{"formula": "rhombohedral InSb3Se6", "sg": "R3m", "xc": "r2SCAN+rVV10", "B_0 [GPa]": 36}
{"formula": "monoclinic titanium niobium carbide Ti5NbC3", "sg": "C2/m", "case": "without spin polarization", "xc": "r²SCAN", "B_0 [GPa]": 156}